Calculated properties

GeSb2S4 (R3m), neutral V_Sb (site 2 of 2), supercell of 28 atoms / r2SCAN+rVV10 / mean outward shift of the defect site's first shell of neighbours 0.113 Å / largest shift of a host atom 0.544 Å
nickel trialuminide (NiAl3) (Cmmm), neutral V_Al (next to 10 Al and 2 Ni), supercell of 32 atoms / PBEsol / mean outward shift of the defect site's first shell of neighbours -0.049 Å / largest shift of a host atom 0.197 Å
Li4MgHg2Ge (R3m), neutral Li_Hg (14-fold site), supercell of 32 atoms / PBEsol / mean outward shift of the defect site's first shell of neighbours 0.004 Å / largest shift of a host atom 0.104 Å
Sc3InO6 (R3), neutral V_In, supercell of 40 atoms / PBE / mean outward shift of the defect site's first shell of neighbours 0.210 Å / largest shift of a host atom 0.311 Å
In2GaAl2Sb5 (Cm), neutral In-on-Sb antisite (next to 3 Al and 1 In), 30-atom cell / PBE / mean outward shift of the defect site's first shell of neighbours -0.039 Å / largest shift of a host atom 0.115 Å
TiTaSi2 (P-6m2), neutral Ta_Ti, supercell of 36 atoms / PBEsol / mean outward shift of the defect site's first shell of neighbours 0.020 Å / largest shift of a host atom 0.029 Å
Mg3Zn2O5 (R-3m), neutral V_Zn, supercell of 40 atoms / PBEsol / mean outward shift of the defect site's first shell of neighbours 0.100 Å / largest shift of a host atom 0.127 Å
W3MoSSe7 (P3m1), neutral V_Se (site 4 of 7), supercell of 36 atoms / PBE+D3(BJ) / mean outward shift of the defect site's first shell of neighbours -0.080 Å / largest shift of a host atom 0.090 Å